Simulation summary

With PBEsol on r2SCAN+rVV10 geometries, we obtain for a free-standing (111) slab of polar orthorhombic (Pca21) Hf0.5Zr0.5O2 with 6 cation layers (polar axis c, Hf and Zr in alternate planes, with 1 × (OH⁻ added on the positive face and H⁺ added on the negative face), doped with 1 Ti for Hf per 45 Å² cell, dopants in the middle layers) (remark: not checked against measurements) a solution energy with chemical potentials set by rutile TiO2 and m-HfO2 of 0.347 eV per Ti.